Simulation summary

[r2SCAN+rVV10] Zr₃NbFe₈ (#115): largest atomic moment = 2.49 μB, magnetisation = 0.99 T, size of the spin polarisation at Fermi level = 15 %, lead of parallel spins over the best other order = 114 meV per magnetic atom
[r2SCAN meta-GGA] Pd₃B₇O₁₃Br (#146) (remark: the magnetic order is undecided): largest atomic moment = 1.25 μB, magnetisation = 0.15 T, lead of parallel spins over the best other order = -3.4 meV per magnetic atom